Formula; Symmetry; System; Theory; Remark; Highest optical phonon frequency at Γ [cm⁻¹]
Y3Ge2; R-3m; -; BEEF-vdW; without LO-TO splitting; 193
WVS3Se; P3m1, no. 156; -; r2SCAN+D3(BJ); without LO-TO splitting; 441
TeS2; C2, no. 5; -; rVV10; "doubtful: it relaxed to a cell whose proportions differ from the given one's by over 8%; without LO-TO splitting"; 359
ZnSiSb2; I-42d; +1% biaxial strain in the (100) plane, other dimensions held; SevenNet-0+D3(BJ) (machine-learned potential); without LO-TO splitting; 312